{"compound": "tetragonal Mg2TiAu3(101) surface", "space_group": "P4/mmm", "system": "6.0 Å thin film", "method": "GGA-PBEsol", "remark": "doubtful", "electronic DOS in a window of about ±0.2 eV centered on the Fermi energy [states/eV per atom]": 0.597, "spin polarization near the Fermi level [%]": 6.00}
{"compound": "NbRuRhAl", "system": "thin film exposing the (110) face, thickness ~8 Å, Cu replacing the outermost Al atoms", "method": "r²SCAN", "electronic DOS in a window of about ±0.2 eV centered on the Fermi energy [states/eV per atom]": 0.663}
{"compound": "tetragonal YBiSe", "space_group": "P4/nmm", "method": "GGA-PBEsol", "remark": "doubtful", "electronic DOS in a window of about ±0.2 eV centered on the Fermi energy [states/eV per atom]": 0.057}
{"compound": "monoclinic Fe2Co2Al7(010) surface", "space_group": "C2/m", "system": "11.1 Å thin film", "method": "HSE03", "electronic DOS in a window of about ±0.2 eV centered on the Fermi energy [states/eV per atom]": 0.240, "spin polarization near the Fermi level [%]": -0.36, "max. atomic spin moment ms [Bohr magnetons]": 2.655}
{"compound": "tetragonal La3Pd2Si2N3(100) surface", "space_group": "I4/mmm", "system": "5.8 Å thin film", "method": "HSE", "electronic DOS in a window of about ±0.2 eV centered on the Fermi energy [states/eV per atom]": 0.308}
{"compound": "orthorhombic TaNb2Mo3(010) surface", "space_group": "Amm2", "system": "9.6 Å thin film", "method": "r²SCAN", "electronic DOS in a window of about ±0.2 eV centered on the Fermi energy [states/eV per atom]": 0.978}
{"compound": "HfFe4Ge2", "space_group": "P42/mnm", "system": "(100) surface, 6.9 Å film", "method": "HSE", "electronic DOS in a window of about ±0.2 eV centered on the Fermi energy [states/eV per atom]": 0.329, "spin polarization near the Fermi level [%]": -44.27, "max. atomic spin moment ms [Bohr magnetons]": 3.090}
{"compound": "cubic Co4AgSe8(001) surface", "space_group": "F-43m", "system": "5.0 Å thin film", "method": "r²SCAN", "electronic DOS in a window of about ±0.2 eV centered on the Fermi energy [states/eV per atom]": 0.887}
{"compound": "Pt2Zn4AlSi", "system": "thin film exposing the (11-20) face, about 10 Å thick, orientation given in the ordered crystal's axes, with palladium in place of the outermost platinum", "method": "SOGGA", "remark": "doubtful", "electronic DOS in a window of about ±0.2 eV centered on the Fermi energy [states/eV per atom]": 0.317}
{"compound": "tetragonal Ag4CuZn5(110) surface", "space_group": "P4/mmm", "system": "8.3 Å thin film", "method": "GGA-PBEsol", "remark": "doubtful", "electronic DOS in a window of about ±0.2 eV centered on the Fermi energy [states/eV per atom]": 0.219}
{"compound": "orthorhombic Ca2CuO3(100) surface", "space_group": "Immm", "system": "8.1 Å thin film", "method": "HSE", "electronic DOS in a window of about ±0.2 eV centered on the Fermi energy [states/eV per atom]": 0.199}
{"compound": "monoclinic Zr2IrP", "space_group": "P21/m", "method": "r²SCAN", "electronic DOS in a window of about ±0.2 eV centered on the Fermi energy [states/eV per atom]": 0.635}